Calculated properties

LC-ωPBE-D3(BJ)/SMD//B3LYP-D4 with no outer waters and a literature proton hydration energy run on aqueous redox couple [Ce(H₃SiO₄)(H₂O)₇]³⁺/[Ce(H₃SiO₄)(H₂O)₇]²⁺, written as [Ce(H₃SiO₄)(H₂O)₇]³⁺ + e⁻ ⇌ [Ce(H₃SiO₄)(H₂O)₇]²⁺, ligand, in any protonation state: silicate (remark: the same calculation in ωB97M-V/SMD missed its lab check; the method's mean absolute error on like measurements is 0.44 V) finished: standard electrode potential vs SHE = 2.41 V
r2SCAN-D4/SMD//B3LYP-D4 with no outer waters and a literature proton hydration energy run on electrode reaction [Cu(HO₂)(H₂O₂)(O₂)(H₂O)](aq) + e⁻ → [Cu(HO₂)₃(H₂O)]⁻(aq), ligand, in any protonation state: peroxide (remark: the same calculation in ωB97M-V/SMD missed its lab check; the method's mean absolute error on like measurements is 0.26 V; a ligand is largely a radical, so the oxidation state is only formal) finished: standard electrode potential vs SHE = 0.27 V
r2SCAN-D4/SMD//B3LYP-D4 with no outer waters run on half-cell reaction [TeO₂(OH)₄]²⁻(aq) + 2 H⁺(aq) + 2 e⁻ ⇌ [TeO₃]²⁻(aq) + 3 H₂O in water (remark: the same calculation in ωB97M-V/SMD missed its lab check; the method's mean absolute error on like measurements is 0.26 V) finished: standard electrode potential vs SHE = 0.80 V
r2SCAN-D4/SMD//B3LYP-D4 with no outer waters and a literature proton hydration energy run on [TiF(OH)(H₂O)₄]²⁺/[TiF(OH)(H₂O)₄]⁺ couple in aqueous solution (remark: the same calculation in ωB97M-V/SMD missed its lab check; the method's mean absolute error on like measurements is 0.26 V) finished: standard electrode potential vs SHE = -0.06 V
r2SCAN-D4/SMD//B3LYP-D4 with 12 explicit outer waters run on the aqueous half-reaction [Cu(C3H6NO2)(H2O)4]⁺ + e⁻ ⇌ [Cu(C3H6NO2)(H2O)] + 3 H2O, ligand, in any protonation state: β-alaninate (remark: the method's mean absolute error on like measurements is 0.30 V) finished: standard electrode potential vs SHE = -0.18 V
PBE0-D3(BJ)/SMD//B3LYP-D4 with 12 explicit outer waters run on the aqueous half-reaction [Cr(NH3)(H2O)5]³⁺ + e⁻ ⇌ [Cr(NH3)(H2O)5]²⁺ (remark: the method's mean absolute error on like measurements is 0.19 V) finished: standard electrode potential vs SHE = -0.46 V
ωB97M-V/SMD//B3LYP-D4 with no outer waters run on the aqueous half-reaction [Sn(C6H4O2)(OH)3(H2O)]⁻ + 2 H⁺ + 2 e⁻ ⇌ [Sn(C6H4O2)(OH)]⁻ + 3 H2O, ligand, in any protonation state: catecholate (remark: this method missed its lab check; the method's mean absolute error on like measurements is 0.49 V) finished: standard electrode potential vs SHE = 0.22 V
LC-ωPBE-D3(BJ)/SMD//B3LYP-D4 with no outer waters and a literature proton hydration energy run on aqueous redox couple [Cu(NH₃)₂(H₂O)₄]³⁺/[Cu(NH₃)₂(H₂O)₄]²⁺, written as [Cu(NH₃)₂(H₂O)₄]³⁺ + e⁻ ⇌ [Cu(NH₃)₂(H₂O)₄]²⁺ (remark: the same calculation in ωB97M-V/SMD missed its lab check; the method's mean absolute error on like measurements is 0.44 V) finished: standard electrode potential vs SHE = 3.11 V
PBE0-D3(BJ)/SMD//B3LYP-D4 with no outer waters and a literature proton hydration energy run on aqueous redox couple [TiF₆]²⁻/[TiF₆]³⁻, written as [TiF₆]²⁻ + e⁻ ⇌ [TiF₆]³⁻ (remark: the same calculation in ωB97M-V/SMD missed its lab check; the method's mean absolute error on like measurements is 0.38 V) finished: standard electrode potential vs SHE = -1.81 V